MgBeTe2 [I-42d] / r²SCAN+rVV10 / calculated energy band gap 2.5 eV
Rb3Hg2Cl2F5 [I4/mmm] / HSE06 / calculated energy band gap 3.0 eV
La4AuGaO [Cmcm] / r2SCAN / calculated energy band gap 0.0 eV
KNaZrS3 [C2/c] / HSE06 / calculated energy band gap 2.8 eV
Ba4OF6 [P63mc] / HSE06 / calculated energy band gap 5.3 eV
C12H20N2O2 [P-1] / HSE06 / calculated energy band gap 3.0 eV
ZrTaNb2 [P4/mmm] / r2SCAN / calculated energy band gap 0.0 eV
FeUO4 [Pca21] / HSE06 / calculated energy band gap 1.5 eV
TlCuOsBr6 [P312] / r²SCAN+rVV10 / calculated energy band gap 0.0 eV
Na4AgBr5 [R-3m] / r²SCAN+rVV10 / calculated energy band gap 3.3 eV
Sc4FeRu [P4/mmm] / r2SCAN / calculated energy band gap 0.0 eV
LaCuSe2 [P3m1] / HSE06 / calculated energy band gap 2.1 eV